Calculated properties

## reaction MoCp(CO)2(NO)* → Mo(CO)2(NO)* + (Cp)* on Mo(110) precovered with 1.1 (Cp) per nm², A = 1.75 nm²
rev-vdW-DF2 results
remark: DFT didn't follow the whole path
molybdenum-carbon distance in the activated complex (bond being broken): 2.45 angstrom
magnitude of the imaginary vibrational wavenumber at the saddle point, slab kept rigid: 90 cm-1
net Bader charge of the adsorbate at the transition state: -3.15 e
zero-point energy correction to the forward activation energy: -0.14 eV